Simulation summary

interface between Si4O5N2 and Si(001), Si dangling bond (backed by three Si, a centre of the Pb family) near the interface, 0.9 Å into the Si from interface 1, total charge 0, reaction: Si-H + HF → Si-F + H2; RPBE (remark: one path at one site in one model; the reactants have a lower arrangement; not checked against measurements); forward barrier height: 1.08 eV; reaction energy ΔEr (EFS − EIS): -0.71 eV
initially clean α-MoO3(010) surface with 3.1 O atoms per nm² each replaced by 2 F, reaction O(surface) + F2(g) → 2 F(surface) + 1/2 O2(g), cell area 1.29 nm²; HSE06//r2SCAN+rVV10 (remark: not checked against measurements; a rebuilt layer, which a real surface needn't reach; the slab may be too thin); mean energy change of the reaction on going from zero to this coverage: -3.49 eV
otherwise clean Si0.5Ge0.5(001)-(2×1) coherently strained to Si (−2.0% strain), reaction GeH2* → GeH* + H* (decomposition of an adsorbed fragment; the group's H moves to a surface Ge atom that is bonded to its site) bridging neighbouring atoms of two dimers in one row (Si and Si), surface supercell of 2.36 nm²; HSE06-D3(BJ)//r2SCAN+rVV10 (remark: r2SCAN+rVV10 missed its lab check on barriers; a state with two lone dangling bonds may have a lower, spin-polarized form; one random arrangement of the alloy); activation barrier: 0.94 eV
wurtzite AlN with B on 4.17% of the cation sites, stress-free, one quasi-random Al46B2N48 cell; r2SCAN+rVV10; density: 3.294 g cm⁻³; effective polar phonon frequency perpendicular to c: 674 cm-1; ω_eff,∥ of the polar phonons (∥ c): 625 cm-1
near-interface oxygen vacancy at SiO2/4H-SiC(1-100), a-SiO2 side, 4.6 Å from interface 2, site with 2 Si nearest neighbors; TASK (remark: one site in one model; not converged with the cell's size; the same calculation in HSE06 missed its lab check); E(+2/+1) − EV in terms of the 4H-SiC valence band edge: 0.92 eV
amorphous indium gallium zinc oxide with an atomic ratio of In:Ga:Zn = 2:1:1, O atom (bonded to 2 In and 1 Ga; 2.92 Å from the defect) at interstitial H (charge -1; as H on metal; nearest metals Ga at 1.8 Å, In at 2.1 Å, Zn at 2.6 Å, Zn at 2.7 Å and In at 3.0 Å); DFT-r2SCAN (remark: not checked against measurements; a learned potential made the glass; usually not the lowest form at this charge; without the cell's charged background, about 0.2 eV higher per unit of positive charge; with the core hole its sign may differ); initial-state oxygen 1s core-electron binding energy minus its mean value in the film without defects: -0.25 eV; defect-induced initial-state shift in the O 1s binding energy of the same atom: -0.06 eV
amorphous form of InGaZnO4, In atom (neighbours O at 2.09, 2.13, 2.17 and 2.20 Å; nearest metal In at 3.14 Å; 2.19 Å from the defect) with the most spin in its sphere at an O vacancy (charge +1; the missing O was bonded to 2 In, 1 Ga and 1 Zn; nearest metals In at 2.1 Å, In at 2.2 Å, Ga at 2.4 Å, Zn at 2.5 Å and In at 3.2 Å); LAK on r2SCAN geometries (remark: not checked against measurements; a learned potential made the glass; the isotropic part lacks core polarization; this form is never the stable one in HSE06); ¹¹⁵In isotropic hyperfine coupling constant: 2470 MHz; weakest principal hyperfine coupling to the indium-115 nucleus: 2405 MHz; ¹¹⁵In HFCC (intermediate-magnitude principal component): 2410 MHz; ¹¹⁵In hyperfine coupling tensor principal component (largest in magnitude): 2595 MHz
4H-silicon carbide, silicon–carbon divacancy, 4H polytype, charge -1, spin 1/2, on the quasi-cubic site of C and the quasi-cubic site of Si, about Cs symmetry, nucleus: Si with 4 C at 1.80 to 1.92 Å, 4.84 Å from the atom with the most spin, mean of 2 alike; PBEsol on HSE06 geometries (remark: a mean over unlike nuclei or directions; the isotropic part lacks core polarization); isotropic part of the ²⁹Si hyperfine tensor: 3.34 MHz; ²⁹Si anisotropic hyperfine parameter b (with A∥ = a + 2b): -0.75 MHz
gaseous Al(NEtMe)3, name: tris(ethylmethylamido)aluminium; ωB97M-V without VV10//ωB97X-D3(BJ) (remark: not checked against measurements); mean static electronic polarisability: 24.5 Å^3
CH3C(CH2)CH3–MoSi2(110) adsorption system (tetragonal substrate, molybdenum/silicon surface termination); rev-vdW-DF2; adsorption zero-point energy difference, adsorbed minus free state: -0.01 eV; net Bader charge of the adsorbate: -1.23 e; adsorption-induced work function change at a coverage of one adsorbate per 1.25 nm²: -0.45 eV; upper end of the adsorbate's harmonic vibrational spectrum: 2993 cm-1
gas-phase dissociation MoCpF2⁺ → MoF2⁺ + Cp; ωB97M-V//ωB97X-D3(BJ) (remark: not checked against measurements; a ground state's spin is unsure); E_diss at 0 K: 5.15 eV
wurtzite AlN with Sc on 50% of the cation sites, with the dopants confined to every second basal plane, stress-free, Al24Sc24N48 cell, uniform polarization reversal through the layered hexagonal structure; DFT-r2SCAN; Psp (half the switching charge along c): 107.9 μC/cm²
amorphous indium gallium zinc oxide with an atomic ratio of In:Ga:Zn = 4:2:3, O atom (bonded to 1 In, 2 Ga and 1 Zn; to 1 In and 2 Ga without the defect; 3.50 Å from the defect) at interstitial H (charge +1; as a hydroxyl; nearest metals Zn at 2.5 Å, Zn at 2.5 Å, In at 2.5 Å, Ga at 2.8 Å and Ga at 2.8 Å); LAK on r2SCAN geometries (remark: such values missed their lab check; a learned potential made the glass); NQCC C_Q for ¹⁷O: 3.18 MHz
attack of aqueous HF2⁻, accompanied by NH4⁺, that breaks the Ge–Ge bond of the Ge cluster model GeH2(GeH3)-GeH3, adduct-free direct pathway, 1 M etchant as a preformed complex, 3 added explicit waters; ωB97M-V/SMD//B3LYP-D4 (remark: this method missed its lab check; in ωB97M-V/SMD it lies below a neighboring minimum, so is no barrier from that side); ΔG(separated reactants → H-transfer TS3) at 25 °C: 148.8 kJ/mol
diamond-cubic germanium (space group Fd-3m), substitutional B, q = -1, n_def = 1 × 10²⁰ cm⁻³, no scattering by free carriers; HSE06 (partly with r2SCAN force constants) + T-matrix and Boltzmann transport (remark: the same calculation in r2SCAN missed its lab check on dopants that give free carriers; from a small supercell, whose images affect the defect strongly); mode-averaged phonon-defect scattering rate at 0.5 THz with only the interatomic force constants (IFCs) perturbed: 0.0023 ns⁻¹; mode-averaged phonon-defect scattering rate at 1 THz with only the interatomic force constants (IFCs) perturbed: 0.044 ns⁻¹; mode-averaged phonon-defect scattering rate at 1.5 THz with only the interatomic force constants (IFCs) perturbed: 0.39 ns⁻¹; mode-averaged phonon-defect scattering rate at 2 THz with only the interatomic force constants (IFCs) perturbed: 5.3 ns⁻¹; mode-averaged phonon-defect scattering rate at 3 THz with only the interatomic force constants (IFCs) perturbed: 41 ns⁻¹; mode-averaged phonon-defect scattering rate at 4 THz with only the interatomic force constants (IFCs) perturbed: 58 ns⁻¹
a-InZnO (In:Zn = 2:1), Zn atom (bonded to 4 O at 1.88 to 2.08 Å), no defects, quench #2; r2SCAN with semicore states (remark: such values missed their lab check; a learned potential made the glass); nuclear quadrupole coupling constant C_Q of ⁶⁷Zn: 32.3 MHz